Calculated properties

1. SiO2 with an amorphous structure, reaction Si-O + H2O → Si-OH + H-O of one molecule with one Si-O bond, at one 1.62 Å bond picked as typical, with the attacked Si bonded to 4 O, and the leaving O to 2 Si at an angle of 128° to the bond: PBE0-D3(BJ) on r2SCAN+rVV10 geometries (remark: a learned potential made the glass) calculated E_g (Γ point, unreacted cell without the molecule) 8.25 eV, calculated supercell band gap at Γ with the unreacted molecule nearby 7.68 eV, calculated HOMO–LUMO gap of the transition-state cell at Γ 8.21 eV, calculated band gap E_g of the simulation cell (Γ point, product) 8.12 eV
2. 3C-SiC (F-43m) with Sb on 3.12% of the C sites (1.5×10²¹ cm⁻³), periodic array of neutral dopants, at the undoped r2SCAN lattice, no spin-orbit coupling: TASK on r2SCAN geometries (remark: the same calculation in HSE06 missed its lab check; the Fermi level is uncertain) E_F − E_V 1.907 eV
3. ordered Ge0.25Si0.75 (P-4m2), Cu at an interstitial site (Cu_i), an ordered alloy: DFT-HSE06 (remark: a lower state may be missing; this method missed its lab check) maximum stable charge state 1 e, lowest value of q among the stable charge states 0.00 e
4. Al-terminated Al3Ta(110) surface with one Al atom at 4.0 Å depth replaced by I: r2SCAN+rVV10 on rescaled rev-vdW-DF2 geometries (remark: the same calculation in rev-vdW-DF2 missed its lab check on pure metals) substitutional formation energy E_f (μ_I from gaseous HI minus 1/2 H2, μ_Al from bulk solid Al) 4.95 eV